First-principles data

According to HSE06, hexagonal Ba₃C₃IrN₃ (P6₃/m, no. 176) has a theoretical lowest direct bandgap of 1.71 eV, a theoretical band gap in the presence of spin-orbit coupling of 1.14 eV and a theoretical smallest same-k valence-to-conduction gap with SOC of 1.72 eV.
According to HSE06, rhombohedral CdIn₂O₆Ti (R3, no. 146) has a theoretical lowest direct bandgap of 3.85 eV and a theoretical band gap in the presence of spin-orbit coupling of 3.57 eV.
According to HSE06, triclinic F₆PtRb (P-1, no. 2) has a theoretical lowest direct bandgap of 1.59 eV.
According to HSE06, TlCu2ZrCl8 (P-1) has a theoretical lowest direct bandgap of 1.04 eV and a theoretical band gap in the presence of spin-orbit coupling of 0.96 eV.